First-principles data

| formula | functional | remark | index of refraction at 633 nm |
|---|---|---|---|
| amorphous Si52La25Ba23 oxide | r2SCAN with HSE06's shift | a learned potential made the glass | 1.704 |